compound  space group  system  method  remark  surface energy [J/m^2]
CaY3O2N2  R-3m  (0001) surface  r2SCAN meta-GGA  -  1.3
h-BaTiO₃  -  (112̄2)-oriented surface  r2SCAN meta-GGA  -  1.3
ZnPtO3  R3c  (01-15) surface  r2SCAN meta-GGA  may be polar  1.7
RbAgHgTe2  Pnma  (001) surface  r2SCAN+rVV10  -  0.3
Mg4HgCd4S9  P3m1  (11-21) surface  r2SCAN meta-GGA  -  0.6
CsSc(SeO₃)₂  Pnma, No. 62  (101)-oriented surface  r2SCAN+rVV10  -  0.4
Ca₆HfO₈  Fm3̄m, No. 225  (111)-oriented surface  r2SCAN meta-GGA  -  1.6
ordered Hf₀.₅Zr₂.₅N₄  Cm, No. 8  (010)-oriented surface  r2SCAN meta-GGA  -  2.8
LiLuMg₁₈Se₁₆S₄  P4/mmm, No. 123  (100)-oriented surface  r2SCAN+rVV10  -  0.6
Sc₂SiBSe  R3m, No. 160  (011̄5)-oriented surface  DFT (PBEsol)  -  1.0
K₃Zn₇InSn₆Sb₁₀  R3c, No. 161  (101̄0)-oriented surface  r2SCAN meta-GGA  perhaps lowered by a distortion  0.4
Dy₂MgTiO₆  R3m, No. 160  (112̄0)-oriented surface  r2SCAN meta-GGA  -  0.8
CuGaGeSiAs₂P₂  P1, No. 1  (010)-oriented surface  r2SCAN meta-GGA  may be polar  1.0
spinel ZnCo₂O₄  -  (100)-oriented surface, no spin  r2SCAN meta-GGA  may be polar  2.2
ZnGaSnAs₃  C222₁, No. 20  (201)-oriented surface  r2SCAN meta-GGA  -  0.8
K₆Mg₃As₄S₁₂  P4̄3m, No. 215  (210)-oriented surface  r2SCAN meta-GGA  perhaps lowered by a distortion  0.1
Al₂Sn₃F₁₂  R3c, No. 161  (101̄1)-oriented surface  r2SCAN meta-GGA  perhaps lowered by a distortion  0.2
YAlTeO₆  P312, No. 149  (101̄0)-oriented surface  r2SCAN meta-GGA  -  1.5
NiPtAl₂Si₂  P4̄m2, No. 115  (201)-oriented surface, no spin  r2SCAN meta-GGA  -  1.6
CsFeAlH₆  C2/m, No. 12  (110)-oriented surface, no spin  r2SCAN+rVV10  -  0.3
Si₄C₃  I2₁3, No. 199  (110)-oriented surface  r2SCAN meta-GGA  may be polar  2.2
Ba3TiO5  Amm2  (100) surface  r2SCAN meta-GGA  -  0.5
SrSn₃O₄  P6̄2c, No. 190  (213̄0)-oriented surface  r2SCAN meta-GGA  -  0.5
Cs₂Au₃Br  P3̄m1, No. 164  (101̄2)-oriented surface  r2SCAN+rVV10  -  0.4
ZrSi₂  P4₂/nmc, No. 137  (001)-oriented surface  r2SCAN meta-GGA  -  1.8
BeIn₆As₄Se₄  P4̄2m, No. 111  (103)-oriented surface  r2SCAN+rVV10  -  0.7
PdPtS₂  I4₁22, No. 98  (112)-oriented surface  r2SCAN meta-GGA  -  0.8
V₇SbO₂₀  P1, No. 1  (1̄12)-oriented surface  r2SCAN+rVV10  -  0.5
La2NdGa3Al2O12  I41/acd  (001) surface  r2SCAN meta-GGA  may be polar  1.9
Zn2CoMn9N12  P3m1  (02-21) surface  r2SCAN meta-GGA  -  1.2
ordered CuSe₀.₇₅S₀.₂₅  P6₃/mmc, No. 194  (101̄1)-oriented surface  r2SCAN+rVV10  -  0.6
ordered Cs₂NaYOF₅  Fmmm, No. 69  (010)-oriented surface  r2SCAN+rVV10  -  0.4